Calculated properties

DD-PBE0 on HSE06 geometries predicts that the Ti_Al–Hf_Al complex in wurtzite AlN (charge +1, spin 1/2, about Cs symmetry, nucleus: Al with 4 N at 1.88 to 1.93 Å, 2.99 Å from the atom with the most spin) (remark: the isotropic part lacks core polarization) has an a_iso(²⁷Al) of 23.6 MHz and a b(²⁷Al) = (A_∥ − A_iso)/2 of 1.08 MHz.